First-principles data

When Ba$_{5}$Ga$_{2}$Al$_{3}$Sn [#187] is calculated with r²SCAN, the atomic volume is 31.6 Å^3/atom. When CaCd$_{4}$O$_{5}$ [#87] is calculated with r²SCAN, the atomic volume is 13.2 Å^3/atom. We ran r²SCAN on ScIrPt$_{2}$ [#123] and found that its atomic volume is 15.4 Å^3/atom. We ran r²SCAN on BaAl2P2 [P21/m] and found that its atomic volume is 24.2 Å^3/atom. When InGa$_{14}$Bi [#38] is calculated with r²SCAN, the atomic volume is 20.2 Å^3/atom. We ran r²SCAN on La$_{2}$AgCuO$_{2}$Te$_{2}$ [#115] and found that its atomic volume is 21.5 Å^3/atom. When TeSe [#1] is calculated with r2SCAN+rVV10, the atomic volume is 30.2 Å^3/atom. We ran r²SCAN on ZrTi$_{2}$NiPd$_{3}$As$_{4}$ [#6] and found that its atomic volume is 16.6 Å^3/atom.